DFT results

## trigonal GaRhMg in P31m
DFT (PBEsol) results
mean density of states in a window of roughly ±0.4 eV centred on E_F: 0.388 states/eV per atom

## monoclinic Sn3Si2CGe4 in C2
DFT (r2SCAN) results
atomic volume: 22.3 Å³ per atom

## Cr2MoVO6 in R3, Sb substituting for Cr (site 2 of 2), 1 in 8
DFT (PBEsol) results
mean density of states in a window of roughly ±0.4 eV centred on E_F: 0.359 states/eV per atom
spin polarisation in the vicinity of the Fermi level: -59.61 %
net spin magnetic moment per cell: 1.004 μ_B
largest atomic spin magnetic moment: 1.997 μ_B

## rhombohedral ordered Ge0.125Si0.875 in R3m, Vac_Ge^{×} defect (site 1 of 2), 48-atom cell, Ge-rich growth conditions
hybrid DFT (HSE06) results
remark: doubtful: it includes the strain energy of another functional's geometry
E_f: 4.02 eV

## monoclinic VTiW2O8 in P2/m
DFT (r2SCAN) results
remark: not the ground state
a: 4.754 Å
b-axis length: 2.864 Å
c lattice constant: 9.489 Å

## triclinic Fe2Rb4S5 in P-1, Cu_i^{×} defect, supercell of 44 atoms
DFT (PBEsol) results
remark: not the ground state; doubtful
mean density of states in a window of roughly ±0.4 eV centred on E_F: 0.364 states/eV per atom
spin polarisation in the vicinity of the Fermi level: 34.79 %
net spin magnetic moment per cell: 22.81 μ_B
largest atomic spin magnetic moment: 3.133 μ_B

## Pd3V2S8, sheet
DFT (PBEsol) results
EA: 5.08 eV

## tetragonal InMg2NaSe4 in I-42m
DFT (r2SCAN) results
calculated E_g^dir: 2.582 eV

## (001) monoclinic MoRb2O2S2 surface in C2/c, 12.7 Å slab
optB88-vdW results
remark: doubtful: it includes the strain energy of another functional's geometry
surface formation energy: 0.27 J/m²

## Au5Ag2In3 in C2/c
SOGGA results
mean density of states in a window of roughly ±0.4 eV centred on E_F: 0.307 states/eV per atom

## NaMnCl3 in R-3, neutral Na vacancy, 30-atom cell
DFT (PBEsol) results
mean outward relaxation of the nearest neighbours around the defect: 0.077 Å
displacement d_max of the most displaced host atom: 0.105 Å

## LiZrPdIn in F-43m, neutral Zr-on-Pd antisite, 32-atom cell
PBEsol+DMFT results
max. long-lived d moment (PM state): 0.000 μ_B
largest instantaneous d-shell moment m_inst: 0.794 μ_B